Within r²SCAN + SOC, rhombohedral MgAsSe₃ in No. 148 is found to have a magnitude of the valence-band spin splitting of 0.00 meV, an α (VB spin splitting) of 0.00 eV Å, a spin splitting Δ_CB of 0.00 meV and a SOC-induced spin-splitting parameter α (conduction band) of 0.00 eV Å.
Within r²SCAN + SOC, tetragonal Fr₂NiH₄ in No. 136 is found to have a magnitude of the valence-band spin splitting of 0.00 meV, an α (VB spin splitting) of 0.00 eV Å, a spin splitting Δ_CB of 0.00 meV and a SOC-induced spin-splitting parameter α (conduction band) of 0.00 eV Å.
triclinic RbPTeO₅ in No. 2 was studied in r²SCAN + SOC, where its magnitude of the valence-band spin splitting equals 0.00 meV, its α (VB spin splitting) equals 0.00 eV Å, its spin splitting Δ_CB equals 0.00 meV and its SOC-induced spin-splitting parameter α (conduction band) equals 0.00 eV Å.
Rb2PdCrS4 in Fddd was studied in r²SCAN + SOC, where its magnitude of the valence-band spin splitting equals 0.00 meV, its α (VB spin splitting) equals 0.00 eV Å, its spin splitting Δ_CB equals 0.00 meV and its SOC-induced spin-splitting parameter α (conduction band) equals 0.00 eV Å.